hafnium germanate (space group #65)
functional: DFT (r2SCAN)
hole mass (harmonic mean over directions): 1.719 m_e
highest zone-centre vibration of the computed cell: 820.2 cm⁻¹

Mg2SiGeO6 (space group R3)
functional: DFT (PBE)
remark: doubtful
hole mass (harmonic mean over directions): 2.312 m_e

BiSbSeTe₂ (space group #10), ultrathin sheet, 1L
functional: optB88-vdW
remark: doubtful
hole mass (harmonic mean over directions): 0.269 m_e

ordered Ga₀.₅Al₀.₅P (space group #156)
functional: DFT (PBE)
hole mass (harmonic mean over directions): 0.314 m_e

ordered Ga₀.₅AlIn₀.₅O₃ (space group #8)
functional: DFT (PBE)
remark: doubtful
hole mass (harmonic mean over directions): 4.666 m_e

Janus SnSSe (space group P3m1), sheet, 4 layers
functional: revTPSS
hole mass (harmonic mean over directions): 0.431 m_e

GaVC2 (space group R3m)
functional: DFT-LDA
hole mass (harmonic mean over directions): 0.810 m_e

Mg4Zn3O7 (space group C2/m)
functional: DFT (PBEsol)
hole mass (harmonic mean over directions): 1.387 m_e

ordered In₀.₄Ga₀.₂Al₀.₄P (space group #8)
functional: PBE+D3(BJ)
hole mass (harmonic mean over directions): 0.267 m_e

In₄Sc₂O₉ (space group #8)
functional: DFT (PBEsol)
hole mass (harmonic mean over directions): 1.222 m_e
energy of mixing from In2O3 and Sc2O3 in the C2/m structure: 17.01 meV/atom

titanium orthosilicate (space group #26)
functional: WC
remark: doubtful
hole mass (harmonic mean over directions): 1.687 m_e

ordered GeS₀.₅Se₀.₅ (space group #11), ultrathin sheet, 1L
functional: DFT-LDA
hole mass (harmonic mean over directions): 0.300 m_e

matlockite-type BaFCl
functional: WC
remark: doubtful
hole mass (harmonic mean over directions): 1.422 m_e

BiSbNb₂Cl₁₆ (space group #5)
functional: DFT (PBE)
hole mass (harmonic mean over directions): 1.787 m_e

ordered Sb₂S₁.₅Se₁.₅ (space group #10), ultrathin sheet, 1L
functional: PBE+D3
hole mass (harmonic mean over directions): 0.468 m_e

ordered Bi₂SeS₁.₅Te₀.₅ (space group #8)
functional: PBE+D3(BJ)
hole mass (harmonic mean over directions): 0.257 m_e
energy of mixing from Bi4Se5Te and Bi4S5Te in the C2/m structure: -0.147 meV/atom

portlandite (CaH₂O₂), ultrathin sheet, 1L
functional: r2SCAN+D3(BJ)
hole mass (harmonic mean over directions): 1.347 m_e

NbPb₂ScO₆ (space group #38)
functional: DFT (PBEsol)
hole mass (harmonic mean over directions): 0.570 m_e

SnGe2N4 (space group P21/m)
functional: DFT (PBEsol)
remark: doubtful
hole mass (harmonic mean over directions): 4.968 m_e

ordered Na₀.₅Li₀.₅Ta₀.₅Nb₀.₅O₃ (space group #146)
functional: MS2
hole mass (harmonic mean over directions): 2.979 m_e

ordered HgAl₀.₅In₁.₅Se₄ (space group #5)
functional: DFT (PBEsol)
hole mass (harmonic mean over directions): 0.196 m_e
energy of mixing from HgIn2Se4 and HgAl2Se4 in the I-4 structure: 2.478 meV/atom

ordered Mg₀.₁₂₅Hg₀.₃₇₅Zn₀.₅S (space group #160)
functional: DFT (PBEsol)
hole mass (harmonic mean over directions): 0.276 m_e
energy of mixing from HgZnS2 and MgZnS2 in the R3m structure: -0.725 meV/atom

ordered Na₀.₅Li₀.₅AlO₂ (space group #12)
functional: DFT (PBE)
remark: doubtful
hole mass (harmonic mean over directions): 2.393 m_e

HfZrSn2S8 (space group Pm), sheet, 2 layers
functional: r2SCAN+D3(BJ)
hole mass (harmonic mean over directions): 0.429 m_e